Relaxed structures from a DFT study of Cr on Al's site in Ga3AlP4 (P-43m)

They can include metastable forms and reference structures, such as a clean host or a free molecule. Learned potentials proposed many of the starting structures, and made any amorphous part.

A periodic cell (Al5CrGa18P24, charge +3), relaxed in r2SCAN with forces of up to 0.10 eV/Å left:
48
Lattice="-5.4595 -5.4595 5.4595 -5.4595 5.4595 5.4595 -5.4595 0 -10.9189" pbc="T T T"
P -6.722 -1.267 -9.639
Ga -8.202 0.062 -8.169
P -9.536 -1.365 -6.838
P -6.829 1.383 -6.807
Ga -8.164 -2.715 -5.496
Al -5.473 -0.001 -5.432
Ga -8.181 2.725 -5.404
P -9.63 -4.142 -4.164
P -6.832 -1.385 -4.082
P -9.554 1.354 -4.099
P -4.096 1.368 -4.077
Ga -10.963 -2.713 -2.718
Ga -8.179 -0.011 -2.72
Ga -2.758 -0.031 -2.741
Ga -10.845 2.714 -2.707
Ga -5.474 2.72 -2.731
P -6.828 -4.087 -1.384
P -9.533 -1.393 -1.38
P -12.276 1.378 -1.378
P -6.83 1.363 -1.364
P -9.557 4.124 -1.355
P -4.106 -1.349 -1.349
Ga -8.193 -2.76 0.001
Al -10.89 -0.004 -0.026
Al -5.492 -0.01 0.021
Ga -8.184 2.72 0
P -12.272 -1.344 1.347
P -6.849 -1.394 1.382
P -9.546 1.364 1.358
P -4.112 1.376 1.374
P -6.822 4.13 1.355
Ga -5.417 -2.715 2.716
Ga -13.624 -0.031 2.738
Ga -8.206 -0.012 2.72
Ga -10.91 2.717 2.721
Ga -5.528 2.719 2.703
P -9.554 -1.385 4.081
P -6.822 1.353 4.093
P -6.755 -4.15 4.174
Al -10.907 0.004 5.43
Ga -8.197 2.717 5.4
Cr -5.462 -5.436 5.463
Ga -8.219 -2.714 5.493
Al -5.455 -0.001 5.454
P -6.841 -1.358 6.83
P -9.551 1.381 6.813
Ga -8.172 0.058 8.162
P -9.664 -1.261 9.638

A periodic cell (Al5CrGa18P24, charge +1, atomic moments summing to 1.9 μB), relaxed in r2SCAN:
48
Lattice="-5.4595 -5.4595 5.4595 -5.4595 5.4595 5.4595 -5.4595 0 -10.9189" pbc="T T T"
P -6.833 1.383 -6.813
Ga -8.177 -2.717 -5.49
Al -5.464 0.003 -5.45
Ga -8.194 2.737 -5.427
P -9.579 -4.108 -4.12
P -6.829 -1.374 -4.095
P -9.55 1.355 -4.092
Ga -10.946 -2.718 -2.724
Ga -8.183 -0.01 -2.726
Ga -2.738 -0.025 -2.736
Ga -10.879 2.738 -2.735
Ga -5.459 2.72 -2.727
P -6.831 -4.094 -1.377
P -9.55 -1.376 -1.37
P -4.109 -1.36 -1.365
P -12.275 1.383 -1.38
P -6.824 1.359 -1.365
P -9.553 4.103 -1.355
Ga -8.189 -2.741 -0.003
Al -10.914 0.003 -0.012
Al -5.467 0.003 0.011
Ga -8.19 2.718 -0.003
P -1.345 -1.336 1.34
P -9.547 -4.094 1.372
P -12.27 -1.361 1.364
P -6.829 -1.378 1.368
P -9.554 1.359 1.362
P -4.106 1.385 1.379
P -6.828 4.103 1.351
Ga -5.432 -2.718 2.719
Ga -13.641 -0.025 2.732
Ga -8.195 -0.01 2.722
Ga -2.734 0.037 2.735
Ga -10.919 2.721 2.722
Ga -5.502 2.74 2.731
P -6.8 -4.109 4.117
P -9.549 -1.374 4.091
P -4.086 -1.355 4.086
P -6.829 1.355 4.091
Al -10.916 0.001 5.446
Ga -8.188 2.734 5.424
Cr -5.465 -5.444 5.465
Ga -8.201 -2.718 5.485
Al -5.461 0.004 5.46
P -6.837 -1.353 6.834
P -9.55 1.38 6.813
Ga -8.188 0.04 8.181
P -9.585 -1.328 9.583

A periodic cell (Al5CrGa18P24, charge -1, atomic moments summing to 3.1 μB), relaxed in r2SCAN:
48
Lattice="-5.4595 -5.4595 5.4595 -5.4595 5.4595 5.4595 -5.4595 0 -10.9189" pbc="T T T"
P -6.86 -1.311 -9.516
P -6.845 1.367 -6.828
Al -5.48 0.004 -5.479
Ga -8.2 2.772 -5.487
Ga -8.206 -2.771 -5.439
P -6.831 -1.364 -4.103
P -9.562 1.396 -4.106
P -9.512 -4.145 -4.047
Ga -13.606 -0.022 -2.765
Ga -2.766 0.011 -2.772
Ga -10.896 -2.767 -2.745
Ga -5.465 -2.722 -2.726
Ga -8.201 0.014 -2.749
Ga -10.942 2.767 -2.737
P -9.557 -1.355 -1.371
P -4.102 -1.355 -1.374
P -12.274 1.363 -1.372
P -6.826 1.365 -1.375
P -9.548 4.096 -1.356
P -6.8 -4.082 -1.333
Ga -8.191 -2.712 -0.001
Al -10.919 0.006 0.001
Al -5.463 0.005 -0.001
Ga -8.19 2.724 -0.001
P -9.582 -4.083 1.331
P -12.278 -1.356 1.372
P -6.824 -1.357 1.37
P -9.554 1.366 1.373
P -4.106 1.363 1.368
P -6.832 4.098 1.354
Ga -5.483 -2.768 2.742
Ga -10.916 -2.722 2.724
Ga -8.179 0.014 2.747
Ga -5.438 2.768 2.733
Ga -13.614 0.009 2.769
Ga -2.775 -0.022 2.762
P -6.869 -4.144 4.046
P -9.551 -1.362 4.101
P -4.125 -1.394 4.122
P -6.816 1.396 4.103
Ga -8.175 -2.768 5.434
Cr -5.462 -5.452 5.46
Al -10.902 0.006 5.477
Al -5.461 0.004 5.459
Ga -8.179 2.773 5.483
P -6.796 -1.394 6.795
P -9.533 1.369 6.826
P -9.521 -1.31 9.516

A periodic cell (Al5CrGa18P24, charge -3, atomic moments summing to 3.3 μB), relaxed in r2SCAN:
48
Lattice="-5.4595 -5.4595 5.4595 -5.4595 5.4595 5.4595 -5.4595 0 -10.9189" pbc="T T T"
P -6.816 1.344 -6.848
Al -5.462 0.01 -5.484
Ga -8.199 2.732 -5.511
Ga -8.206 -2.733 -5.431
P -9.536 -4.082 -4.078
P -6.809 -1.343 -4.095
P -9.56 1.375 -4.095
Ga -10.89 -2.736 -2.747
Ga -5.461 -2.724 -2.719
Ga -13.66 -0.056 -2.711
Ga -8.197 0.019 -2.739
Ga -2.72 0.039 -2.727
Ga -10.968 2.737 -2.733
P -4.083 -1.369 -1.364
P -9.559 -1.341 -1.352
P -6.819 1.374 -1.367
P -9.553 4.089 -1.369
P -6.811 -4.08 -1.336
P -12.296 1.345 -1.346
Ga -8.191 -2.715 0
Al -10.939 0.003 0.011
Al -5.444 0.005 -0.009
Ga -8.192 2.724 -0.001
P -9.572 -4.081 1.339
P -4.08 1.347 1.343
P -12.297 -1.371 1.365
P -6.821 -1.341 1.35
P -9.566 1.375 1.368
P -6.828 4.088 1.366
Ga -10.921 -2.727 2.719
Ga -5.486 -2.735 2.741
Ga -2.72 -0.057 2.707
Ga -13.659 0.042 2.723
Ga -8.183 0.019 2.735
Ga -5.411 2.739 2.729
P -6.84 -4.082 4.07
P -4.109 -1.359 4.107
P -9.572 -1.342 4.092
P -6.819 1.374 4.092
P -4.099 4.095 4.095
Ga -8.171 -2.732 5.423
Cr -5.465 -5.435 5.462
Al -10.92 0.009 5.484
Al -5.462 -0.006 5.459
Ga -8.18 2.73 5.505
P -6.813 -1.36 6.812
P -9.562 1.343 6.843
P -6.827 4.09 6.826

A periodic cell (Al5CrGa18P24, charge -2, atomic moments summing to 3.6 μB), relaxed in r2SCAN:
48
Lattice="-5.4595 -5.4595 5.4595 -5.4595 5.4595 5.4595 -5.4595 0 -10.9189" pbc="T T T"
P -6.814 1.344 -6.846
Al -5.452 0.01 -5.48
Ga -8.201 2.722 -5.509
Ga -8.206 -2.736 -5.43
P -9.539 -4.076 -4.079
P -6.808 -1.34 -4.097
P -9.561 1.371 -4.096
Ga -10.891 -2.739 -2.746
Ga -5.458 -2.708 -2.719
Ga -13.664 -0.051 -2.709
Ga -8.194 0.013 -2.738
Ga -2.718 0.041 -2.724
Ga -10.969 2.727 -2.732
P -4.078 -1.364 -1.363
P -9.563 -1.335 -1.353
P -6.818 1.376 -1.372
P -9.553 4.091 -1.375
P -6.817 -4.077 -1.344
P -12.3 1.347 -1.345
Ga -8.19 -2.697 -0.001
Al -10.937 0.006 0.016
Al -5.446 0.007 -0.016
Ga -8.191 2.74 -0.002
P -9.563 -4.077 1.343
P -4.079 1.347 1.343
P -12.303 -1.366 1.362
P -6.818 -1.335 1.352
P -9.562 1.376 1.37
P -6.828 4.09 1.372
Ga -10.922 -2.709 2.717
Ga -5.487 -2.739 2.743
Ga -2.716 -0.052 2.706
Ga -13.661 0.041 2.72
Ga -8.186 0.013 2.734
Ga -5.413 2.727 2.729
P -6.838 -4.077 4.075
P -4.106 -1.368 4.103
P -9.572 -1.34 4.095
P -6.82 1.371 4.093
P -4.094 4.076 4.089
Ga -8.172 -2.737 5.425
Cr -5.461 -5.447 5.461
Al -10.93 0.009 5.479
Al -5.462 -0.009 5.459
Ga -8.181 2.721 5.505
P -6.815 -1.369 6.814
P -9.566 1.343 6.844
P -6.828 4.074 6.827

A periodic cell (Al5CrGa18P24, atomic moments summing to 2.6 μB), relaxed in r2SCAN:
48
Lattice="-5.4595 -5.4595 5.4595 -5.4595 5.4595 5.4595 -5.4595 0 -10.9189" pbc="T T T"
P -6.816 1.365 -6.826
Ga -8.192 -2.742 -5.472
Al -5.455 -0.001 -5.458
Ga -8.166 2.747 -5.472
P -9.58 -4.13 -4.142
P -6.832 -1.368 -4.105
P -9.548 1.392 -4.107
Ga -10.919 -2.749 -2.757
Ga -13.6 0.016 -2.777
Ga -5.466 -2.729 -2.736
Ga -8.192 0.007 -2.741
Ga -2.735 -0.004 -2.713
Ga -10.914 2.767 -2.747
P -6.832 -4.091 -1.375
P -9.551 -1.373 -1.381
P -4.118 -1.36 -1.362
P -14.94 -1.323 -1.409
P -12.27 1.382 -1.387
P -6.825 1.363 -1.365
P -9.544 4.105 -1.367
Ga -8.191 -2.73 -0.001
Al -10.911 0.006 -0.019
Al -5.472 0.003 0.018
Ga -8.189 2.728 -0.002
P -9.55 -4.092 1.373
P -12.263 -1.36 1.36
P -6.831 -1.376 1.382
P -1.434 -1.311 1.405
P -9.553 1.365 1.362
P -4.112 1.379 1.382
P -6.835 4.108 1.365
Ga -10.914 -2.727 2.734
Ga -13.646 -0.005 2.71
Ga -8.188 0.008 2.739
Ga -5.466 2.764 2.739
Ga -5.462 -2.752 2.756
Ga -2.78 0.017 2.774
P -6.812 -4.126 4.147
P -9.551 -1.363 4.104
P -4.116 -1.367 4.117
P -6.83 1.392 4.105
Ga -8.194 -2.736 5.47
Al -10.925 0.004 5.457
Al -5.46 0.018 5.458
Ga -8.208 2.752 5.469
Cr -5.459 5.36 5.452
P -6.804 -1.365 6.8
P -9.56 1.368 6.826

A periodic cell (Al5CrGa18P24, charge +2, atomic moments summing to 1.3 μB), relaxed in r2SCAN with forces of up to 0.16 eV/Å left:
48
Lattice="-5.4595 -5.4595 5.4595 -5.4595 5.4595 5.4595 -5.4595 0 -10.9189" pbc="T T T"
P -6.786 -1.303 -9.588
P -6.829 1.394 -6.824
Ga -8.177 -2.715 -5.497
Al -5.465 -0.001 -5.457
Ga -8.184 2.72 -5.421
P -9.587 -4.114 -4.133
P -6.822 -1.376 -4.095
P -9.551 1.351 -4.094
Ga -10.94 -2.719 -2.734
Ga -13.629 0.046 -2.745
Ga -8.186 -0.023 -2.733
Ga -2.732 -0.018 -2.741
Ga -10.876 2.725 -2.74
Ga -5.459 2.713 -2.736
P -9.548 -1.382 -1.374
P -4.096 -1.355 -1.369
P -12.271 1.389 -1.381
P -6.826 1.359 -1.376
P -9.552 4.106 -1.366
Ga -8.188 -2.748 -0.007
Al -10.908 -0.003 -0.013
Al -5.469 -0.003 0.002
Ga -8.187 2.704 -0.005
P -9.546 -4.095 1.367
P -12.276 -1.354 1.362
P -6.826 -1.385 1.359
P -9.548 1.356 1.365
P -4.103 1.39 1.366
P -6.827 4.109 1.352
Ga -5.428 -2.718 2.722
Ga -13.644 -0.017 2.728
Ga -8.187 -0.023 2.72
Ga -2.742 0.045 2.73
Ga -10.917 2.713 2.722
Ga -5.497 2.73 2.723
P -6.787 -4.114 4.12
P -9.55 -1.373 4.085
P -4.08 -1.349 4.078
P -12.287 1.363 4.078
P -6.817 1.351 4.082
Al -10.911 0 5.444
Ga -8.193 2.711 5.401
Cr -5.46 -5.451 5.455
Ga -8.196 -2.718 5.479
Al -5.458 -0.004 5.455
P -6.836 -1.353 6.829
P -9.545 1.391 6.813
P -9.59 -1.301 9.575

A periodic cell (Al11CrGa36P48, charge +1, atomic moments summing to 1.9 μB), relaxed in r2SCAN:
96
Lattice="5.4595 10.9189 5.4595 5.4595 5.4595 -10.9189 -5.4595 10.9189 -5.4595" pbc="T T T"
Cr 0.011 16.359 -16.361
Ga 0.02 13.651 -13.646
P 1.364 15.02 -12.281
Ga 2.733 8.195 -10.895
Al 0.004 10.927 -10.916
Ga 2.736 13.651 -10.916
Al 0.002 16.38 -10.91
Ga 2.731 19.107 -10.919
P 4.095 9.566 -9.553
P 1.364 12.293 -9.555
P -1.369 15.019 -9.553
P 4.092 15.024 -9.553
P 1.365 17.75 -9.557
P 4.092 20.476 -9.554
Ga 2.722 5.495 -8.183
Ga -0.004 8.2 -8.186
Ga 5.437 8.197 -8.186
Ga 2.728 10.931 -8.186
Ga -2.724 10.955 -8.196
Ga 0.003 13.659 -8.19
Ga 5.454 13.651 -8.195
Ga 2.728 16.386 -8.187
Ga 5.459 19.108 -8.189
Ga 2.729 21.841 -8.192
P 4.099 6.828 -6.816
P 6.828 9.55 -6.834
P 1.366 9.56 -6.829
P -1.356 12.288 -6.821
P 4.097 12.292 -6.824
P 1.366 15.021 -6.822
P 6.818 15.022 -6.827
P 4.095 17.75 -6.823
P 1.365 20.477 -6.828
P 6.833 20.465 -6.823
P 4.094 23.21 -6.83
Ga 2.734 2.741 -5.465
Al 0.003 5.468 -5.455
Ga 2.729 8.2 -5.457
Al 0.009 10.921 -5.457
Al 5.458 10.919 -5.468
Ga 8.184 13.65 -5.484
Ga -2.726 13.657 -5.483
Ga 2.729 13.651 -5.458
Al -0.008 16.379 -5.46
Al 5.449 16.38 -5.46
Ga 2.724 19.11 -5.462
Ga -2.728 8.193 -5.441
P 1.364 6.834 -4.097
P -1.361 9.56 -4.096
P 4.098 9.561 -4.094
P -4.124 12.269 -4.125
P 1.363 12.29 -4.096
P 6.83 12.293 -4.103
P -1.374 15.009 -4.091
P 4.092 15.018 -4.094
P 9.565 15.041 -4.109
P 1.357 17.753 -4.089
P 6.814 17.75 -4.101
P 4.081 20.48 -4.092
Ga 0.026 2.736 -2.728
Ga -2.725 5.463 -2.726
Ga 2.733 5.472 -2.732
Ga 0.004 8.192 -2.724
Ga 5.461 8.191 -2.732
Ga -2.726 10.907 -2.726
Ga 2.731 10.926 -2.732
Ga 0 13.647 -2.729
Ga 5.456 13.65 -2.735
Ga 2.727 16.382 -2.73
Ga -0.025 19.111 -2.733
P 1.367 4.107 -1.365
P -1.363 6.828 -1.364
P 4.096 6.832 -1.363
P 1.366 9.564 -1.368
P -1.369 12.286 -1.369
P 4.096 12.29 -1.365
P 1.365 15.017 -1.368
P 6.826 15.02 -1.378
P -1.362 17.741 -1.363
P 4.088 17.752 -1.366
P 1.346 20.505 -1.351
Al 0.002 5.469 0.001
Ga 2.724 8.192 -0.006
Al 0.003 10.921 0.003
Al 5.459 10.92 -0.01
Ga 2.729 13.649 -0.001
Al 0 16.37 0
P 1.364 6.832 1.363
P 4.093 9.562 1.358
P 1.374 12.288 1.373
P 6.819 12.29 1.354
P 4.097 15.005 1.373
P 1.361 17.741 1.361
Ga 2.724 5.463 2.725
Ga 2.732 10.907 2.732
P 4.142 12.25 4.14

A periodic cell (Al11CrGa36P48, charge -1, atomic moments summing to 3.1 μB), relaxed in r2SCAN:
96
Lattice="5.4595 10.9189 5.4595 5.4595 5.4595 -10.9189 -5.4595 10.9189 -5.4595" pbc="T T T"
P 1.37 15.008 -12.283
Ga 2.729 13.639 -10.922
Al 0.001 16.367 -10.922
Ga 2.734 19.109 -10.92
Cr 5.461 27.278 -10.911
P 4.097 9.52 -9.562
P 1.368 12.269 -9.562
P -1.363 15.004 -9.556
P 4.095 15.007 -9.559
P 1.362 17.74 -9.559
P 4.095 20.482 -9.559
Ga 5.487 8.145 -8.201
Ga 2.737 10.895 -8.198
Ga 0.004 13.635 -8.191
Ga 5.46 13.641 -8.188
Ga 2.734 16.377 -8.193
Ga 5.459 19.11 -8.196
Ga 2.729 21.842 -8.189
Ga 5.432 24.592 -8.198
P 4.094 6.815 -6.818
P 1.367 9.544 -6.824
P 6.826 9.554 -6.829
P -1.356 12.275 -6.828
P 4.096 12.269 -6.827
P 1.365 15.012 -6.832
P 6.821 15.012 -6.836
P 4.099 17.739 -6.828
P 1.361 20.47 -6.83
P 6.826 20.475 -6.837
P 4.094 23.2 -6.819
Ga 2.731 8.174 -5.458
Al -0.001 10.907 -5.461
Al 5.465 10.911 -5.458
Ga 2.73 13.642 -5.465
Al 0.003 16.37 -5.455
Al 5.464 16.37 -5.462
Ga 2.736 19.106 -5.464
Ga 8.196 19.07 -5.495
Al 5.468 21.831 -5.48
Ga -2.741 13.602 -5.434
Ga 8.202 13.685 -5.432
P 1.36 6.81 -4.093
P -1.36 9.548 -4.091
P 4.089 9.553 -4.097
P -4.063 12.226 -4.063
P 1.361 12.282 -4.1
P 6.818 12.286 -4.098
P -1.368 15.012 -4.096
P 4.091 15.011 -4.099
P 1.364 17.746 -4.103
P 6.82 17.738 -4.098
P 4.124 20.466 -4.123
P 9.516 15.053 -4.044
Ga 2.759 21.822 -2.762
Ga 2.723 5.435 -2.725
Ga -0.001 8.179 -2.731
Ga 5.455 8.183 -2.732
Ga -2.703 10.923 -2.704
Ga 2.726 10.917 -2.728
Ga 0.001 13.65 -2.728
Ga 5.457 13.647 -2.726
Ga -2.72 16.389 -2.722
Ga 2.731 16.383 -2.731
Ga 8.156 16.364 -2.7
Ga 0.03 19.145 -2.718
Ga 5.461 19.099 -2.738
P 1.359 4.06 -1.366
P -1.36 6.811 -1.363
P 4.094 6.81 -1.366
P 1.363 9.548 -1.367
P 4.092 12.28 -1.364
P 1.362 15.023 -1.367
P 4.102 17.739 -1.367
P -1.359 17.772 -1.36
P 1.413 20.513 -1.401
P -1.343 12.286 -1.346
P 6.797 15.007 -1.337
Al 0 5.428 -0.003
Ga 2.733 8.182 -0.001
Al 0.001 10.914 -0.001
Al 5.457 10.911 0.001
Ga 8.182 13.639 0.001
Ga 2.725 13.651 -0.002
Al 0.001 16.398 -0.001
Al 5.441 16.371 0.008
Ga 2.723 19.135 -0.03
P 1.343 12.287 1.34
P 1.358 6.815 1.356
P 4.087 9.553 1.36
P 6.823 12.276 1.358
P 4.083 15.016 1.367
P 1.359 17.77 1.355
Ga 2.709 10.934 2.707
Ga 5.426 13.609 2.734
Ga 2.718 16.386 2.718
P 4.067 12.238 4.065

A periodic cell (Al11CrGa36P48, charge -2, atomic moments summing to 3.6 μB), relaxed in r2SCAN:
96
Lattice="5.4595 10.9189 5.4595 5.4595 5.4595 -10.9189 -5.4595 10.9189 -5.4595" pbc="T T T"
P 1.362 15.007 -12.305
Ga 2.719 13.646 -10.933
Al -0.002 16.362 -10.938
Ga 2.733 19.109 -10.921
Cr 5.466 27.262 -10.903
P 4.093 9.535 -9.558
P 1.361 12.27 -9.567
P -1.366 15.006 -9.558
P 4.099 15.003 -9.565
P 1.358 17.734 -9.563
P 4.097 20.473 -9.554
Ga 5.499 8.166 -8.203
Ga 2.733 10.903 -8.2
Ga -0.009 13.625 -8.192
Ga 5.47 13.647 -8.181
Ga 2.736 16.37 -8.198
Ga -0.002 19.101 -8.19
Ga 5.466 19.103 -8.192
Ga 2.728 21.836 -8.183
Ga 5.414 24.566 -8.203
P 4.096 6.814 -6.835
P 1.363 9.546 -6.827
P 6.825 9.568 -6.814
P -1.374 12.273 -6.826
P 4.096 12.271 -6.823
P 1.363 15.003 -6.839
P 6.842 15.004 -6.826
P 4.105 17.726 -6.827
P 1.364 20.463 -6.823
P 6.82 20.479 -6.833
P 4.089 23.182 -6.8
Ga 2.729 8.165 -5.47
Al -0.017 10.903 -5.464
Ga 2.731 13.642 -5.463
Al 0.013 16.366 -5.462
Al 5.482 16.362 -5.461
Ga 2.748 19.1 -5.461
Ga 8.206 19.078 -5.503
Al 5.459 21.817 -5.473
Ga 2.715 24.544 -5.45
Al 5.458 10.906 -5.448
Ga -2.743 13.626 -5.422
Ga 8.2 13.646 -5.415
P 1.354 6.811 -4.101
P -1.382 9.548 -4.099
P 4.081 9.544 -4.099
P -4.089 12.288 -4.09
P 1.358 12.274 -4.104
P 6.796 12.264 -4.083
P -1.353 15.028 -4.096
P 4.098 15.004 -4.097
P 9.531 14.988 -4.075
P 1.379 17.724 -4.124
P 6.839 17.729 -4.1
P 4.123 20.46 -4.111
Ga 2.72 5.443 -2.728
Ga -0.012 8.186 -2.742
Ga 2.722 10.911 -2.725
Ga -2.748 10.954 -2.75
Ga -0.002 13.648 -2.729
Ga 5.46 13.641 -2.713
Ga 8.196 16.324 -2.737
Ga -2.716 16.386 -2.717
Ga 2.738 16.377 -2.733
Ga 0.048 19.108 -2.719
Ga 5.47 19.085 -2.746
Ga 2.723 21.783 -2.723
P 1.362 4.076 -1.369
P -1.364 6.814 -1.366
P 4.097 6.811 -1.365
P 1.357 9.543 -1.362
P -1.353 12.282 -1.355
P 4.094 12.267 -1.357
P 1.367 15.013 -1.366
P 4.12 17.723 -1.373
P -1.357 17.754 -1.36
P 1.382 20.453 -1.383
P 6.809 15.001 -1.337
Al -0.002 5.436 -0.003
Ga 2.739 8.187 0.01
Al 0.001 10.925 0
Al 5.46 10.902 0.019
Ga 2.728 13.644 0.005
Al 0.003 16.386 0
Al 5.447 16.358 -0.002
Ga 2.718 19.109 -0.047
P 1.36 6.815 1.359
P 4.095 9.544 1.381
P 1.356 12.277 1.353
P 6.821 12.269 1.376
P 4.087 15.02 1.358
P 1.361 17.755 1.357
Ga 5.417 13.618 2.744
Ga 2.716 16.379 2.715
Ga 2.755 10.955 2.753
P 4.101 12.275 4.1

A periodic cell (Al11CrGa36P48, atomic moments summing to 2.6 μB), relaxed in r2SCAN:
96
Lattice="5.4595 10.9189 5.4595 5.4595 5.4595 -10.9189 -5.4595 10.9189 -5.4595" pbc="T T T"
Ga 0.003 13.656 -13.648
P 1.372 15.01 -12.278
Cr 5.436 5.536 -10.933
Al -0.012 10.925 -10.912
Ga 2.732 13.643 -10.915
Al 0.004 16.372 -10.918
Ga 2.731 19.108 -10.919
P 4.096 9.542 -9.561
P 1.364 12.281 -9.553
P -1.364 15.012 -9.554
P 4.092 15.014 -9.553
P 1.363 17.745 -9.558
P 4.089 20.482 -9.555
Ga 2.742 5.466 -8.202
Ga -0.001 8.192 -8.19
Ga 5.464 8.167 -8.199
Ga -2.744 10.929 -8.172
Ga 2.734 10.912 -8.191
Ga 0.002 13.649 -8.186
Ga 5.458 13.646 -8.19
Ga 2.728 16.382 -8.188
Ga 8.153 16.39 -8.223
Ga 5.453 19.113 -8.192
Ga 2.727 21.846 -8.19
P 9.499 17.744 -6.871
P 4.099 6.821 -6.821
P 6.826 9.549 -6.834
P 1.367 9.553 -6.825
P -1.358 12.283 -6.82
P 4.096 12.282 -6.825
P 1.364 15.02 -6.821
P 6.82 15.02 -6.833
P 4.093 17.747 -6.823
P 1.361 20.477 -6.828
P 6.81 20.486 -6.826
P 4.092 23.208 -6.823
Ga 2.728 2.731 -5.46
Al 0.006 5.463 -5.469
Ga -2.725 8.197 -5.451
Ga 2.733 8.187 -5.459
Al 0.004 10.913 -5.456
Al 5.463 10.917 -5.465
Ga -2.737 13.628 -5.454
Ga 2.729 13.648 -5.461
Ga 8.203 13.673 -5.463
Al -0.003 16.38 -5.452
Al 5.458 16.378 -5.463
Ga 2.725 19.111 -5.46
Ga 8.174 19.113 -5.471
P 1.368 6.819 -4.096
P -1.354 9.551 -4.085
P 4.096 9.558 -4.097
P -4.064 12.224 -4.068
P 1.363 12.286 -4.097
P 6.829 12.296 -4.106
P -1.372 15.01 -4.094
P 4.091 15.019 -4.097
P 9.6 15.037 -4.112
P 6.82 17.746 -4.101
P 1.355 17.76 -4.085
P 4.079 20.478 -4.084
Ga -2.731 5.462 -2.731
Ga 2.73 5.452 -2.726
Ga 0.008 8.182 -2.726
Ga 5.458 8.187 -2.731
Ga -2.696 10.912 -2.697
Ga 2.73 10.921 -2.73
Ga 0 13.648 -2.728
Ga 5.458 13.65 -2.733
Ga 2.728 16.386 -2.73
Ga -0.004 19.136 -2.707
P 1.361 4.082 -1.364
P -1.36 6.82 -1.362
P 4.096 6.822 -1.363
P 1.368 9.554 -1.366
P 4.096 12.286 -1.365
P 1.363 15.022 -1.37
P 6.831 15.016 -1.378
P -1.363 17.748 -1.362
P 4.097 17.749 -1.365
P -1.348 12.289 -1.348
P 1.349 20.503 -1.306
Al 0.001 5.449 0
Ga 2.732 8.187 0
Al -0.002 10.913 -0.001
Al 5.457 10.918 0
Ga 2.727 13.653 -0.005
Al 0.001 16.382 0.002
P 1.34 12.297 1.34
P 1.361 6.824 1.36
P 4.087 9.562 1.365
P 6.818 12.286 1.363
P 4.095 15.021 1.355
P 1.365 17.747 1.365
Ga 2.73 5.463 2.729
Ga 5.446 13.647 2.723

A periodic cell (Al5CrGa18P24, atomic moments summing to 2.6 μB), relaxed in r2SCAN:
48
Lattice="-5.4595 -5.4595 5.4595 -5.4595 5.4595 5.4595 -5.4595 0 -10.9189" pbc="T T T"
P -9.55 -1.388 -6.823
P -6.843 1.359 -6.839
P -9.585 4.135 -6.764
Ga -8.175 -2.752 -5.461
Al -5.477 -0.006 -5.48
Ga -8.191 2.738 -5.46
P -6.82 -1.375 -4.1
P -9.545 1.357 -4.104
P -4.124 1.364 -4.128
P -9.481 -4.136 -4.041
Ga -2.782 -0.016 -2.778
Ga -10.903 2.748 -2.764
Ga -10.914 -2.753 -2.738
Ga -13.64 -0.01 -2.713
Ga -8.187 -0.009 -2.74
Ga -5.461 2.718 -2.731
P -9.547 -1.376 -1.377
P -4.108 -1.368 -1.364
P -12.259 1.372 -1.382
P -6.83 1.355 -1.367
P -9.551 4.091 -1.365
Ga -8.189 -2.736 -0.001
Al -10.906 -0.003 -0.01
Al -5.469 -0.002 0.01
Ga -8.188 2.724 -0.002
P -12.267 -1.369 1.362
P -6.829 -1.375 1.373
P -9.545 1.356 1.366
P -4.116 1.374 1.382
P -6.826 4.091 1.364
Ga -5.462 -2.751 2.732
Ga -8.188 -0.008 2.738
Ga -2.738 -0.014 2.711
Ga -10.918 2.717 2.729
Ga -13.593 -0.019 2.776
Ga -5.471 2.753 2.763
P -6.898 -4.127 4.037
P -9.559 -1.371 4.098
P -12.256 1.364 4.126
P -6.83 1.359 4.101
Cr -5.465 -5.328 5.462
Ga -8.203 -2.749 5.456
Al -10.903 -0.003 5.479
Al -5.46 -0.012 5.46
Ga -8.183 2.74 5.456
P -6.829 -1.387 6.824
P -9.534 1.361 6.836
P -6.792 4.129 6.772

A periodic cell (Al5CrGa18P24, charge +1, net moment 2 μB), relaxed in HSE06:
48
Lattice="-5.4595 -5.4595 5.4595 -5.4595 5.4595 5.4595 -5.4595 0 -10.9189" pbc="T T T"
Ga -8.195 0.033 -8.179
P -6.824 1.375 -6.816
Ga -8.178 -2.715 -5.49
Al -5.462 0.001 -5.449
Ga -8.189 2.733 -5.434
P -9.573 -4.104 -4.114
P -6.83 -1.371 -4.097
P -9.552 1.362 -4.094
Ga -10.943 -2.715 -2.723
Ga -8.185 -0.006 -2.728
Ga -2.74 -0.022 -2.737
Ga -10.887 2.733 -2.729
Ga -5.461 2.725 -2.726
P -6.828 -4.094 -1.375
P -9.549 -1.372 -1.368
P -4.106 -1.362 -1.366
P -12.28 1.373 -1.374
P -6.826 1.363 -1.363
P -9.556 4.104 -1.36
Ga -8.189 -2.74 -0.002
Al -10.912 0.001 -0.008
Al -5.468 0.002 0.005
Ga -8.19 2.728 -0.002
P -1.354 -1.345 1.348
P -9.552 -4.093 1.371
P -12.274 -1.362 1.361
P -6.829 -1.372 1.366
P -9.551 1.362 1.36
P -4.102 1.373 1.372
P -6.823 4.103 1.358
Ga -5.436 -2.716 2.718
Ga -13.639 -0.023 2.733
Ga -8.195 -0.007 2.724
Ga -10.919 2.724 2.721
Ga -5.49 2.735 2.727
P -6.806 -4.105 4.112
P -9.55 -1.371 4.094
P -4.093 -1.355 4.09
P -6.828 1.362 4.09
Al -10.919 0.001 5.448
Ga -8.193 2.731 5.428
Cr -5.467 -5.449 5.467
Ga -8.2 -2.716 5.485
Al -5.461 0.011 5.458
P -6.829 -1.353 6.827
P -9.555 1.374 6.817
Ga -8.186 0.031 8.178
P -9.578 -1.334 9.579
